Calculated properties

Within r2SCAN, Sb substituting for V in Cs2VBr6 in Fm-3m (1 in 4) is found to have a lattice constant a of 10.83 Å, a mean distance from the doped site to its 6 nearest neighbours of 2.586 Å and a change in volume per atom of 2.498 %.

A neutral V vacancy (site 1 of 3) in NbV3O8 in Pm (24-atom cell) was studied in r2SCAN, where its density of states within about 0.4 eV of the Fermi level equals 0.188 states/eV per atom, its spin polarisation near the Fermi level equals 98.39 %, its net spin moment of the cell equals 3 μB and its largest spin moment on one atom equals 0.868 μB.

Within sX-LDA, ZnAl4As4Se (11-20) in R3m, rhombohedral (slab thickness = 8.0 Å) is found to have an ionization energy of 6.0 eV.

Within HSE06, PbBrI (010) in Pnma, orthorhombic (slab thickness = 11.2 Å) is found to have an electron affinity of 3.7 eV.

The (11-20) surface of TaAl in P63/mmc (8.7 Å film) was studied in HSE06, where its work function equals 3.6 eV.

Within rVV10, a F-for-S substitution (F(S)) in 1T-vanadium disulfide (with 12.5% fluorine) is found to have a lattice constant a of 3.237 Å, a lattice constant c of 5.796 Å, a mean distance from the doped site to its 3 nearest neighbours of 2.193 Å and a change in volume per atom of -0.853 %.

Within PBEsol, Hf2CSe MAX phase (11-20) (slab thickness = 5.1 Å) is found to have a surface energy of 2.4 J/m2.

Within r2SCAN, a neutral Al-on-Y antisite in YSc2Al3N6 in P-3m1 (48-atom cell) is found to have a mean outward shift of the defect site's first shell of neighbours of -0.120 Å and a largest shift of a host atom of 0.121 Å.

Within WC, a neutral Ga vacancy in In2GaN3 in C2221 (24-atom cell) is found to have a calculated gap between filled and empty levels of 0.000 eV.

A neutral Mo monovacancy (VMo) (site 6 of 7) in WMo7N4 in Pmm2, orthorhombic (24-site supercell) was studied in r2SCAN, where its density of states within about 0.4 eV of the Fermi level equals 0.518 states/eV per atom.

Within LDA, UPtIn (10-10) in P-62m, hexagonal (slab thickness = 6.3 Å) (remark: doubtful: it includes the strain energy of another functional's geometry) is found to have a surface energy of 1.8 J/m2.

Within mBEEF, CdAlSbSe in R3m, rhombohedral is found to have a mean electron effective mass of 0.13 m_e.

Within PBEsol, Ra2MgF6 in I4/mmm is found to have a bulk modulus of 63 GPa.

Within rev-vdW-DF2, a neutral Sr interstitial in SrRuIrO6 in P312 (27-atom cell) is found to have a net spin moment of the cell of 4.945 μB and a largest spin moment on one atom of 1.117 μB.

A neutral Ga monovacancy (VGa) (10-fold site) in Mg7Ga4 in P-6m2, hexagonal (33-site supercell) was studied in r2SCAN+SOC, where its density of states within about 0.4 eV of the Fermi level equals 0.299 states/eV per atom.

An Ag-for-In substitution (AgIn) in Ca2Zn2In in P4/mbm, tetragonal (1 out of 6) was studied in MACE-MPA-0 (machine-learned potential), where its substitution energy equals 0.5 eV.

A neutral Sb monovacancy (VSb) in Al5PSb4 in I-4, tetragonal (40-site supercell) was studied in r2SCAN, where its mean outward shift of the defect site's first shell of neighbours equals -0.270 Å and its largest shift of a host atom equals 0.980 Å.

Within r2SCAN+rVV10, a Mo-for-Ge substitution (MoGe) in inverse Heusler Fe2CoGe (with 25% molybdenum) is found to have a density of states within about 0.4 eV of the Fermi level of 0.495 states/eV per atom, a spin polarisation near the Fermi level of 5.32 %, a net spin moment of the cell of 22.09 μB and a largest spin moment on one atom of 2.962 μB.

A neutral Sn antisite on the Cu site (SnCu) in Cu4Zn8Sn in C2/m, monoclinic (vs. pure elements, 26 atoms/cell) was studied in BEEF-vdW (remark: doubtful: it includes the strain energy of another functional's geometry), where its formation energy equals 2.3 eV.

Within HSE03, AgIn8 (110) in I4/mmm, tetragonal (slab thickness = 13.9 Å) is found to have a work function of 4.1 eV.

Within HSE06, Li substituting for Cu in CuFeCoGe2 in P2/c (1 in 6) is found to have a density of states within about 0.4 eV of the Fermi level of 0.281 states/eV per atom.

Within PBEsol, a neutral S monovacancy (VS) in glaserite K3NaS2O8 (28-site supercell) is found to have a mean outward shift of the defect site's first shell of neighbours of -0.211 Å and a largest shift of a host atom of 0.365 Å.

Within HISS, a neutral In monovacancy (VIn) in YSc3In2N6 in P-3m1, trigonal (36-site supercell) (remark: doubtful) is found to have a net spin moment of the cell of 3 μB.

Within PBEsol, Ag3Au3Cu in Imm2, orthorhombic (remark: doubtful: the cell and its end members may not have kept one structure) is found to have an energy of mixing from Ag6Cu and Au6Cu in the Immm structure of -37.22 meV/atom.